Crystal  Case  Method  Remark  Result
α-cristobalite SiO2(101) with 4.9 NH2 per nm²  band of the antisymmetric N-H stretch of weakly hydrogen-bonded NH2 bonded to Si (2 modes per cell) at the reacting site after the step N-H* + HfCl4 → N-HfCl3* + HCl, 1.6 nm² cell  HSE06-D3(BJ)  one of several forms of this termination; the product may have lower forms  d_avg of the bonds involved in the stretching mode 1.010 Å
baddeleyite-type hafnium oxide  Cu interstitial adjacent to a Mg atom occupying a Hf lattice site (Cu_i–Mg_Hf), charge 0, spin 1/2, about C1 symmetry  DD-PBE0 on HSE06 geometries  -  total spin-up minus spin-down population of the Cu atoms 0.65 electrons; total spin-up minus spin-down population of the Hf atoms 0.00 electrons; total spin-up minus spin-down population of the Mg atoms 0.00 electrons; total spin-up minus spin-down population of the O atoms 0.36 electrons